Benchmark for Rh5Si3 (Pbam)

Density. Measurements give 9.562 g/cm³ (X-ray) and 9.47 g/cm³ (Rh5Ge3 type). Calculations give 9.56 g/cm³ with DFT-PBEsol and 9.41 g/cm³ with DFT (r2SCAN).